r2SCAN predicts that Ni substituting for Ti at the (011) twin boundary in C54 TiSi2 (one solute atom per 1.13 nm², with a the shortest axis and c the longest) (remark: not checked against measurements) has an impurity segregation energy at the most favourable site with respect to a substitutional lattice site in bulk TiSi₂ (negative = exothermic) of -0.10 eV.